Relaxed structures from a DFT study of CCCC adsorbed on Al/Ru-terminated RuAl(110)

They can include metastable forms and reference structures, such as a clean host or a free molecule. Learned potentials proposed many of the starting structures, and made any amorphous part.

A slab (Al32C4Ru32), relaxed in rev-vdW-DF2 with the first 32 atoms held:
68
Lattice="10.3674 0 0 -3.4558 9.7744 0 0 0 20" pbc="T T F"
Ru 0.864 1.222 6
Al 3.456 1.222 6
Ru 6.048 1.222 6
Al 8.639 1.222 6
Al 0 3.665 6
Ru 2.592 3.665 6
Al 5.184 3.665 6
Ru 7.776 3.665 6
Ru -0.864 6.109 6
Al 1.728 6.109 6
Ru 4.32 6.109 6
Al 6.912 6.109 6
Al -1.728 8.553 6
Ru 0.864 8.553 6
Al 3.456 8.553 6
Ru 6.048 8.553 6
Al 0 0 8.116
Ru 2.592 0 8.116
Al 5.184 0 8.116
Ru 7.776 0 8.116
Ru -0.864 2.444 8.116
Al 1.728 2.444 8.116
Ru 4.32 2.444 8.116
Al 6.912 2.444 8.116
Al -1.728 4.887 8.116
Ru 0.864 4.887 8.116
Al 3.456 4.887 8.116
Ru 6.048 4.887 8.116
Ru -2.592 7.331 8.116
Al 0 7.331 8.116
Ru 2.592 7.331 8.116
Al 5.184 7.331 8.116
Ru 0.852 1.212 10.216
Al 3.435 1.205 10.213
Ru 6.03 1.209 10.187
Al 0.022 3.653 10.192
Ru 2.592 3.665 10.195
Al 5.163 3.677 10.192
Ru 7.776 3.665 10.231
Ru -0.846 6.121 10.187
Al 1.75 6.126 10.213
Ru 4.333 6.118 10.216
Al -1.731 8.541 10.208
Ru 0.864 8.552 10.212
Al 3.46 8.564 10.208
Ru 6.048 8.552 10.248
Al 8.638 1.215 10.252
Al 6.914 6.115 10.252
Al 6.677 2.481 12.204
Al -1.492 4.849 12.204
Ru 4.204 2.474 12.275
Ru 0.981 4.856 12.275
Ru 2.611 7.412 12.302
Al 5.148 7.402 12.332
Al -3.419 9.703 12.332
Ru -0.881 9.692 12.301
Al 5.149 0.043 12.357
Ru -0.799 2.43 12.391
Al 1.711 2.36 12.352
Ru 5.984 4.9 12.391
Al 3.474 4.97 12.352
Al 0.036 7.287 12.357
Ru 7.77 0.133 12.478
Ru 7.783 7.197 12.478
C 8.043 1.731 13.627
C 7.51 5.599 13.627
C 8.113 3.054 13.892
C 7.44 4.276 13.893

A slab (Al32C4Ru32), relaxed in rev-vdW-DF2 with the first 32 atoms held:
68
Lattice="10.3674 0 0 -3.4558 9.7744 0 0 0 20" pbc="T T F"
Ru 0.864 1.222 6
Al 3.456 1.222 6
Ru 6.048 1.222 6
Al 8.639 1.222 6
Al 0 3.665 6
Ru 2.592 3.665 6
Al 5.184 3.665 6
Ru 7.776 3.665 6
Ru -0.864 6.109 6
Al 1.728 6.109 6
Ru 4.32 6.109 6
Al 6.912 6.109 6
Al -1.728 8.553 6
Ru 0.864 8.553 6
Al 3.456 8.553 6
Ru 6.048 8.553 6
Al 0 0 8.116
Ru 2.592 0 8.116
Al 5.184 0 8.116
Ru 7.776 0 8.116
Ru -0.864 2.444 8.116
Al 1.728 2.444 8.116
Ru 4.32 2.444 8.116
Al 6.912 2.444 8.116
Al -1.728 4.887 8.116
Ru 0.864 4.887 8.116
Al 3.456 4.887 8.116
Ru 6.048 4.887 8.116
Ru -2.592 7.331 8.116
Al 0 7.331 8.116
Ru 2.592 7.331 8.116
Al 5.184 7.331 8.116
Ru 0.869 1.239 10.248
Al 3.444 1.217 10.241
Ru 6.031 1.23 10.247
Al 8.634 1.214 10.217
Ru 2.588 3.642 10.242
Al -0.008 3.68 10.2
Al 5.18 3.685 10.186
Ru 7.776 3.675 10.19
Ru -0.873 6.116 10.203
Al 1.723 6.094 10.208
Ru 4.311 6.118 10.198
Al 6.909 6.119 10.236
Ru 0.857 8.534 10.186
Al -1.733 8.566 10.185
Al 3.483 8.562 10.223
Ru 6.047 8.558 10.22
Al 1.74 9.597 12.2
Al 10.331 0.064 12.317
Al 6.931 2.483 12.324
Ru 9.451 2.514 12.283
Ru 0.792 4.914 12.3
Al 3.405 4.87 12.309
Ru 5.991 4.866 12.297
Al 8.559 4.954 12.345
Al 0.054 7.31 12.344
Ru 2.651 7.259 12.293
Al 5.251 7.327 12.345
Ru -2.526 7.437 12.305
Al 1.598 2.523 12.396
Ru 4.338 2.478 12.405
Ru -0.805 9.732 12.432
Ru 7.763 0.014 12.457
C 6.475 0.645 13.711
C 2.776 1.662 13.686
C 3.904 0.929 13.864
C 5.286 1.19 13.978
